First-principles data

formula, symmetry, system, method, remark, result
ordered Ba0.5Sr0.5GaSi, P4mm, -, DFT-PBEsol, -, electronic DOS in a window of about ±0.2 eV centered on the Fermi energy 0.433 states/eV per atom; orientationally averaged unscreened plasma frequency 4.804 eV; unscreened plasma energy in the basal plane 5.748 eV; Drude ħω_p (c-axis component) 1.780 eV; direction-averaged ρλ 17.85 10⁻¹⁶ Ω m²; (ρλ)_ab 12.91 10⁻¹⁶ Ω m²
GdCuOSe, P4/nmm, "+2.25% strain along the [100] axis, no transverse cell relaxation", DFT-PBEsol, -, average nearest-neighbor distance ⟨dNN⟩ 2.368 Å; shortest Se nearest-neighbour distance 2.481 Å; longest Se–X distance (X = first-shell neighbor) 2.494 Å
KYTe2, R-3m, -, DFT-PBEsol, -, highest phonon frequency at q = 0 for the cell used in the calculation 182.2 cm⁻¹
In2AlAsSb2, I-4m2, -, DFT-r2SCAN, -, atomic volume 31.0 Å³/atom
CsRb3Au2HCl, Pm, -, PET-OMat-S (machine-learned potential), -, formation energy from the elements -0.69 eV per atom
ordered Ga2BiAs0.5Sb0.5, P3m1, -, DFT-PBEsol, -, softest optical mode frequency at q = 0 (negative if unstable) 23.95 cm⁻¹
CdTlF6, R-3, -, PET-MAD-S 1.6 (machine-learned potential), doubtful: it relaxed to a cell whose proportions differ from the given one's by over 8%, atomic volume 15.1 Å³/atom
MgSiO3 post-perovskite, Cmcm, +2% uniaxial strain along [010], SCAN+rVV10, -, energy relative to the unstrained structure 3.929 meV/atom; uniaxial normal stress (compression negative) 8.258 GPa
Ti2TaVGe2, P-4m2, -, DFT-r2SCAN, -, electronic DOS in a window of about ±0.2 eV centered on the Fermi energy 0.547 states/eV per atom
Rh2Ni3, Immm, -0.5% biaxial strain in the (100) plane, DFT-r2SCAN, without LO-TO splitting, top zone-centre optical mode 249 cm⁻¹
Cd5ZnSe4Te2, P3m1, -, PET-OMat-S (machine-learned potential), -, "softest optical mode frequency at q = 0 (negative if unstable) 20.82 cm⁻¹; lattice thermal conductivity at 300 K, averaged over x, y and z 1.913 W m-1 K-1; lattice contribution to the thermal conductivity normal to the c axis at 300 K 1.880 W m-1 K-1; c-axis κ_lat at 300 K 1.978 W m-1 K-1; directionally averaged lattice thermal conductivity at 300 K without isotope scattering 1.930 W m-1 K-1"
LaRu2BGe2, P4/mmm, -, DFT-PBEsol, -, (ρλ)_c 11.84 10⁻¹⁶ Ω m²; Voigt-Reuss-Hill Poisson ratio ν_VRH 0.251; vL (polycrystal) 5.851 km/s; transverse elastic wave velocity in the polycrystal 3.375 km/s; elastic-constant Debye temperature TD 442.6 K